Computed values

Formula  Space group  Case  Method  Remark  Result
K2LiAlH6  Fm-3m  barium on the potassium site, 1 out of 8  r2SCAN meta-GGA  doubtful  lattice constant a 7.853 Å; ⟨d_NN⟩ (dopant site, 12-fold coordination) 2.726 Å; per-atom volume change ΔV/V_0 3.524 %
TaRuCoAl  F-43m  Ir substituting for Co, 1 in 8  PBEsol+DMFT  -  long-time d-shell moment in the paramagnet (maximum over sites) 1.060 μ_B; max. instantaneous d moment 1.607 μ_B